Computed values

gas-phase ion-pair production with cation rearrangement (e⁻ + CH3CHF2 → CHF2CH2⁺ + H⁻ + e⁻), parent molecule: 1,1-difluoroethane / r²SCAN-D4//ωB97X-D3(BJ) (remark: not checked against measurements) / thermochemical threshold at 0 K: 11.14 eV
the gas-phase dissociative electron attachment e⁻ + VO2F → VOF + O⁻ / ωB97M-V//ωB97X-D3(BJ) (remark: not checked against measurements; unsure, as CCSD(T) disagrees) / thermochemical threshold at 0 K: 3.63 eV